{"formula": "substitutional carbon (C_O) near the interface in an amorphous HfO2-on-InGa3Zn2O8 stack, both layers amorphous", "case": "1.9 Å into the amorphous InGa3Zn2O8 from interface 1", "xc": "r²SCAN", "remark": "one site in one model; shallow levels aren't counted; includes a wider rearrangement of the stack", "stable charge q between the valence and conduction band edges of a-InGa3Zn2O8 [e]": 6}